HSE06 on r2SCAN geometries gives As on N's site at the threading edge (a-type) dislocation in GaN (P63mc) (Burgers vector 1/3⟨11-20⟩, line along [0001], glide plane (1-100), core structure: 8 ring, one defect per 10.4 Å of line) (remark: the same calculation in r2SCAN missed its lab check in Si; the clean core has a lower form, which was corrected for; the core shifts or is rebuilt, so it depends on the defects' spacing) a binding energy to the dislocation (positive if they attract, charge 0) of 3.58 eV.
HSE06 on r2SCAN geometries gives Cl on C's site at the C core of the Frank partial of vacancy type in SiC (P63mc) (4H polytype, Burgers vector 1/4[0001], line along ⟨11-20⟩, fault plane (0001), lowest core structure found, one defect per 12.3 Å of line) (remark: the same calculation in r2SCAN missed its lab check in Si) a binding energy to the dislocation (positive if they attract, Fermi level at mid-gap, charge 0 at the core and +3 in the bulk) of 3.12 eV, a binding energy to the dislocation (positive if they attract, charge +1) of 3.69 eV and a binding energy to the dislocation (positive if they attract, charge 0) of 5.01 eV.